First-principles data

PBEsol+SOC gives a sheet of HfTaS2Te2 (+1% biaxial strain in its plane) a DOS within ~0.2 eV of E_F of 0.523 states/eV per atom. PBEsol predicts that PtGe (I-4m2) has a DOS within ~0.2 eV of E_F of 0.502 states/eV per atom. PBE gives InGaSeTe (Fmmm, #69) (remark: without LO-TO splitting) a maximum zone-center phonon frequency (no LO-TO splitting) of 256 cm-1. PBEsol gives Si3Sb4 (Fd-3m, #227) a ΔE_f of 0.3 eV/atom. PBEsol gives barium yttrium tantalate (P4/mmm, #123) (-2% uniaxial strain along [110]) a strain-induced change in total energy of 5.685 meV atom⁻¹ and a uniaxial stress (+ tensile, − compressive) of -6.034 GPa. PET-OMat-S (machine-learned potential) predicts that ZrSiC2 (R3m) (+3% biaxial strain in the (0001) plane) has a V/N of 14 A^3/atom. PBEsol gives Ga3ScAl2N6 (P31m, #157) (+0.5% biaxial strain in the (0001) plane) an effective mass of electrons of 0.23 m_e. PBE gives GeSc2Te4 (I-4m2, #119) a ρ_calc of 5.459 g cm⁻³, a mean nearest-neighbour (NN) spacing of 2.911 angstrom, an a-axis length of 5.913 angstrom, a lattice constant c of 11.71 angstrom and a ⟨d_NN⟩ (Sc site, 6-fold coordination) of 2.939 angstrom. PBEsol+U gives TiGeO4 (F-43m, #216) (remark: doubtful) a directional harmonic mean hole mass ⟨1/m_h*⟩⁻¹ of 2.198 m_e. LDA predicts that NaAg2SbS4 (I-42m, #121) has a V/N of 24 A^3/atom. LDA gives Mg5S2Se2Te (R3m) a directional harmonic mean hole mass ⟨1/m_h*⟩⁻¹ of 0.466 m_e. r2SCAN gives Ba3B2Mn3O12 (P-62m, #189) a total magnetic moment per atom of 0.5 μB per atom.